DFT results

crystal & system & functional & remark & result \\
\hline
amorphous oxide with a metal composition of In:Ga:Zn = 2:1:3 & O atom (bonded to 1 In and 3 Zn at 1.88 to 2.17 Å), pristine structure from quench run 4 & r²SCAN with semicore states & such values missed their lab check; a learned potential made the glass & ¹⁷O quadrupolar coupling constant C_Q -2.10 MHz \\
amorphous In-Zn oxide (In:Zn = 1:1) & O atom (bonded to 4 In; 3.59 Å from the defect) at interstitial H (charge -1; as a hydroxyl; nearest metals In at 2.6 Å, Zn at 2.6 Å, In at 2.6 Å, In at 2.9 Å and Zn at 2.9 Å) & r²SCAN & such values missed their lab check; a learned potential made the glass; metals trap two of the electrons, and in HSE06 such forms are almost never as stable as charge +1; includes a lasting rearrangement of the glass & ¹⁷O quadrupolar coupling constant C_Q -1.95 MHz; electric field gradient asymmetry parameter 0.50 \\
amorphous Ga-Zn mixed oxide with a molar Ga-to-Zn ratio of 1:1 & O atom (bonded to 1 Ga and 2 Zn; to 1 Ga and 3 Zn without the defect; 3.89 Å from the defect) at interstitial H (charge -1; as a hydroxyl; nearest metals Zn at 2.4 Å, Zn at 2.5 Å, Ga at 2.6 Å, Ga at 2.7 Å and Zn at 2.7 Å) & LAK on r²SCAN geometries & such values missed their lab check; a learned potential made the glass; metals trap two of the electrons; includes a lasting rearrangement of the glass & ¹⁷O quadrupolar coupling constant C_Q 4.11 MHz \\
amorphous In-Zn mixed oxide with a molar In-to-Zn ratio of 1:2 & O atom (bonded to 3 In and 1 Zn; to 2 In and 1 Zn without the defect; 2.41 Å from the defect) at an O vacancy holding two H (charge +2; as one H on metal and a hydroxyl; the missing O was bonded to 2 In and 1 Zn; nearest metals Zn at 1.9 Å, In at 2.0 Å, In at 2.0 Å, In at 3.2 Å and Zn at 3.9 Å) & LAK on r²SCAN geometries & such values missed their lab check; a learned potential made the glass & ¹⁷O quadrupolar coupling constant C_Q -3.86 MHz \\
amorphous Ga-Zn mixed oxide with a molar Ga-to-Zn ratio of 5:1 & O atom (bonded to 3 Ga; 2.60 Å from the defect) at interstitial H (charge -1; as a hydroxyl; nearest metals Ga at 2.4 Å, Ga at 2.5 Å, Ga at 2.8 Å, Ga at 3.0 Å and Ga at 3.2 Å) & r²SCAN & such values missed their lab check; a learned potential made the glass; metals trap two of the electrons; includes a lasting rearrangement of the glass & ¹⁷O quadrupolar coupling constant C_Q 4.76 MHz; electric field gradient asymmetry parameter 0.24 \\
amorphous In-Ga mixed oxide with a molar In-to-Ga ratio of 1:2 & O atom (bonded to 1 In and 2 Ga at 1.78 to 2.05 Å), pristine structure from quench run 7 & LAK on r²SCAN geometries & such values missed their lab check; a learned potential made the glass & ¹⁷O quadrupolar coupling constant C_Q 4.46 MHz \\
amorphous In-Ga mixed oxide with a molar In-to-Ga ratio of 1:1 & O atom (bonded to 3 In; 2.61 Å from the defect) at an O vacancy (charge +2; the missing O was bonded to 2 In and 1 Ga; nearest metals In at 2.3 Å, In at 2.4 Å, Ga at 3.3 Å, In at 3.4 Å and In at 3.6 Å) & HSE06 on r²SCAN geometries & such values missed their lab check; a learned potential made the glass & ¹⁷O quadrupolar coupling constant C_Q 5.26 MHz \\
amorphous In-Zn oxide (In:Zn = 5:1) & O atom (bonded to 3 In; to 4 In without the defect; 2.00 Å from the defect) at an O vacancy (charge 0; the missing O was bonded to 3 In; nearest metals In at 2.3 Å, In at 2.3 Å, In at 2.4 Å, In at 2.8 Å and In at 3.2 Å) & HSE06 on r²SCAN geometries & such values missed their lab check; a learned potential made the glass & ¹⁷O quadrupolar coupling constant C_Q 4.95 MHz \\